At the DFT-r2SCAN level, 6H-perovskite Ir2LuBa3O9 shows a field gradient Vzz (Lu) of 2.71 ×10²¹ V/m², a field gradient's asymmetry (Lu) of 0.00, a quadrupole coupling size (Lu) of 229 MHz and a highest NQR line (Lu) of 49.0 MHz.
According to DFT-r2SCAN, Ta3MoCo2 intermetallic (Fmm2) has a field gradient Vzz (Mo) of -1.66 ×10²¹ V/m², a field gradient's asymmetry (Mo) of 0.64, a quadrupole coupling size (Mo) of 0.881 MHz, a highest NQR line (Mo) of 0.247 MHz, a field gradient Vzz (Co) of 1.33 ×10²¹ V/m² and a field gradient's asymmetry (Co) of 0.30.
According to DFT-r2SCAN, MgKCl2F (P4/mmm) has a field gradient Vzz (K) of 0.53 ×10²¹ V/m², a field gradient's asymmetry (K) of 0.00, a quadrupole coupling size (K) of 0.779 MHz, a highest NQR line (K) of 0.390 MHz, a field gradient Vzz (Mg) of -3.28 ×10²¹ V/m² and a field gradient's asymmetry (Mg) of 0.00.
According to r2SCAN+rVV10, NaBrO2·3H2O (P-1) has a field gradient Vzz (Na) of 0.55 ×10²¹ V/m², a field gradient's asymmetry (Na) of 0.70, a quadrupole coupling size (Na) of 1.38 MHz, a highest NQR line (Na) of 0.746 MHz, a field gradient Vzz (Br) of -107 ×10²¹ V/m² and a field gradient's asymmetry (Br) of 0.38.